First-principles data

At the r²SCAN-D4//ωB97X-D3(BJ) level, the reaction IrO$_2$Cl$_2$(g) → IrOCl$_2$(g) + O(g) (remark: not checked against measurements) shows an energy required to break the bond at T = 0 K of 3.64 eV.

At the B2GP-PLYP-D3(BJ)//ωB97X-D3(BJ) level, the gas-phase dissociation ScCl3(SMe2) → ScCl3 + Me2S (remark: not checked against measurements) shows an energy required to break the bond at T = 0 K of 1.47 eV.

According to B2GP-PLYP-D3(BJ)//ωB97X-D3(BJ), the gas-phase dissociation nPrCHO → CH3CH2CH2CO + H (parent molecule: butanal) (remark: not checked against measurements) has an energy required to break the bond at T = 0 K of 3.65 eV.

At the PBE0-D3(BJ)//ωB97X-D3(BJ) level, the reaction AlOF$_2$(g) → AlF$_2$(g) + O(g) (remark: not checked against measurements) shows an energy required to break the bond at T = 0 K of 4.41 eV.

According to r²SCAN-D4//ωB97X-D3(BJ), the gas-phase dissociation TaF5(OMe2) → TaF4(OMe2) + F (remark: not checked against measurements) has an energy required to break the bond at T = 0 K of 6.41 eV.

According to B2GP-PLYP-D3(BJ)//ωB97X-D3(BJ), the gas-phase dissociation Ga(NEtMe)2 → Ga(NEtMe) + NEtMe (remark: not checked against measurements) has an energy required to break the bond at T = 0 K of 1.06 eV.

According to r²SCAN-D4//ωB97X-D3(BJ), the gas-phase dissociation InMe(NMe3) → InMe + NMe3 (remark: not checked against measurements) has an energy required to break the bond at T = 0 K of 0.51 eV.

At the ωB97M-V//ωB97X-D3(BJ) level, the reaction Ge(O)H$_2$(g) → Ge(O)H(g) + H(g) (remark: not checked against measurements) shows an energy required to break the bond at T = 0 K of 2.87 eV.

At the PBE0-D3(BJ)//ωB97X-D3(BJ) level, the reaction WF$_2$(NH$_2$)(g) → WF(NH$_2$)(g) + F(g) (remark: not checked against measurements; a ground state's spin is unsure) shows an energy required to break the bond at T = 0 K of 5.76 eV.

At the ωB97M-V//ωB97X-D3(BJ) level, the gas-phase dissociation In(OEt) → In + OEt (remark: not checked against measurements; a structure keeps a stray imaginary mode) shows an energy required to break the bond at T = 0 K of 3.33 eV.

At the r²SCAN-D4//ωB97X-D3(BJ) level, the gas-phase dissociation AlMe2(NEtMe) → AlMe2 + NEtMe (remark: not checked against measurements) shows an energy required to break the bond at T = 0 K of 3.74 eV.

According to CCSD(T)//ωB97X-D3(BJ), the reaction GaCl$_3$(AsH$_3$)(g) → GaCl$_2$(AsH$_3$)(g) + Cl(g) (remark: not checked against measurements) has an energy required to break the bond at T = 0 K of 4.35 eV.